Computed values

Hf<sub>2</sub>Co<sub>3</sub>Si<sub>5</sub> [Cmc2<sub>1</sub>, No. 36] by DFT (r2SCAN) -> mean Bader charge (Hf) 1.65 e, mean Bader charge (Co) -1.09 e, mean Bader charge (Si) -0.01 e
Nb2GaC MAX phase [P63/mmc] by DFT (r2SCAN) -> mean Bader charge (Nb) 1.28 e, mean Bader charge (Ga) -0.69 e, mean Bader charge (C) -1.87 e
Cs<sub>2</sub>TaI<sub>4</sub>Cl<sub>2</sub> [C2/m, No. 12] by r²SCAN+rVV10 -> mean Bader charge (Cs) 0.83 e, mean Bader charge (Ta) 1.95 e, mean Bader charge (I) -0.58 e, mean Bader charge (Cl) -0.64 e
Pd6BiSe2 [I4mm] by DFT (r2SCAN) -> mean Bader charge (Pd) -0.06 e, mean Bader charge (Bi) 0.65 e, mean Bader charge (Se) -0.16 e
CaAlSi [P6<sub>3</sub>/mmc, No. 194] by DFT (r2SCAN) -> mean Bader charge (Ca) 1.35 e, mean Bader charge (Al) 1.15 e, mean Bader charge (Si) -2.50 e
Ti<sub>2</sub>V<sub>2</sub>Rh [I4/mmm, No. 139] by DFT (r2SCAN) -> mean Bader charge (Ti) 1.09 e, mean Bader charge (V) -0.26 e, mean Bader charge (Rh) -1.66 e
Fe<sub>2</sub>RuBr<sub>8</sub> [C2/m, No. 12] by r²SCAN+U+rVV10 -> mean Bader charge (Fe) 1.35 e, mean Bader charge (Ru) 0.78 e, mean Bader charge (Br) -0.44 e
BaNpS<sub>3</sub> [Pnma, No. 62] by r²SCAN+rVV10 -> mean Bader charge (Ba) 1.52 e, mean Bader charge (Np) 2.04 e, mean Bader charge (S) -1.19 e
BaRhGe [P2<sub>1</sub>/c, No. 14] by DFT (r2SCAN) -> mean Bader charge (Ba) 1.26 e, mean Bader charge (Rh) -0.93 e, mean Bader charge (Ge) -0.33 e
Mg<sub>3</sub>Ag<sub>4</sub>Al<sub>2</sub> [C2/m, No. 12] by DFT (r2SCAN) -> mean Bader charge (Mg) 1.57 e, mean Bader charge (Ag) -1.47 e, mean Bader charge (Al) 0.59 e
Cs<sub>2</sub>MgSnBr<sub>6</sub> [Fm-3m, No. 225] by r²SCAN+rVV10 -> mean Bader charge (Cs) 0.87 e, mean Bader charge (Mg) 1.71 e, mean Bader charge (Sn) 1.24 e, mean Bader charge (Br) -0.78 e
La<sub>2</sub>Pd<sub>4</sub>InSn<sub>3</sub> [P-4m2, No. 115] by DFT (r2SCAN) -> mean Bader charge (La) 1.61 e, mean Bader charge (Pd) -0.94 e, mean Bader charge (In) 0.25 e, mean Bader charge (Sn) 0.09 e
KNaPt(CN)<sub>4</sub>·3H<sub>2</sub>O [Cc, No. 9] by r²SCAN+rVV10 -> mean Bader charge (H) 0.62 e
MgZrZn<sub>10</sub> [Pmmm, No. 47] by DFT (r2SCAN) -> mean Bader charge (Mg) 1.56 e, mean Bader charge (Zr) 1.43 e, mean Bader charge (Zn) -0.30 e
SrPtGa2Si [Imm2] by DFT (r2SCAN) -> mean Bader charge (Sr) 1.37 e, mean Bader charge (Pt) -1.33 e, mean Bader charge (Ga) 0.03 e, mean Bader charge (Si) -0.10 e
CrW<sub>2</sub>Se<sub>4</sub>S<sub>2</sub> [Pc, No. 7] by r²SCAN+rVV10 -> mean Bader charge (Cr) 1.33 e, mean Bader charge (W) 1.16 e, mean Bader charge (Se) -0.57 e, mean Bader charge (S) -0.70 e
Rh<sub>6</sub>Zn<sub>5</sub>B [Immm, No. 71] by DFT (r2SCAN) -> mean Bader charge (Rh) -0.39 e, mean Bader charge (Zn) 0.46 e, mean Bader charge (B) 0.03 e
CsBaAcBr<sub>6</sub> [P-31c, No. 163] by r²SCAN+rVV10 -> mean Bader charge (Cs) 0.87 e, mean Bader charge (Ba) 1.57 e, mean Bader charge (Ac) 2.17 e, mean Bader charge (Br) -0.77 e
C<sub>18</sub>H<sub>15</sub>ISn [P-1, No. 2] by r²SCAN+rVV10 -> mean Bader charge (Sn) 1.55 e, mean Bader charge (C) -0.10 e, mean Bader charge (H) 0.05 e, mean Bader charge (I) -0.47 e
Ca<sub>7</sub>H<sub>12</sub>Cl<sub>2</sub> [P-6, No. 174] by DFT (r2SCAN) -> mean Bader charge (Ca) 1.50 e, mean Bader charge (H) -0.73 e, mean Bader charge (Cl) -0.85 e
Y<sub>3</sub>Ni<sub>2</sub>Si<sub>4</sub> [C2/m, No. 12] by DFT (r2SCAN) -> mean Bader charge (Y) 1.62 e, mean Bader charge (Ni) -0.67 e, mean Bader charge (Si) -0.88 e
NaMn<sub>2</sub>AsO<sub>6</sub> [R3, No. 146] by r²SCAN+U -> mean Bader charge (Na) 0.87 e, mean Bader charge (Mn) 1.79 e, mean Bader charge (As) 2.84 e, mean Bader charge (O) -1.22 e
La<sub>4</sub>MgZn<sub>2</sub>Al [R-3m, No. 166] by DFT (r2SCAN) -> mean Bader charge (La) 0.99 e, mean Bader charge (Mg) -0.18 e, mean Bader charge (Zn) -1.18 e, mean Bader charge (Al) -1.41 e
SrF<sub>4</sub> [C2/m, No. 12] by DFT (r2SCAN) -> mean Bader charge (Sr) 1.75 e, mean Bader charge (F) -0.44 e